| crystal | symmetry | theory | V/N [Å^3/atom] |
|---|---|---|---|
| Ni3Zn3In2 | #25 | vdW-DF-cx | 14.3 |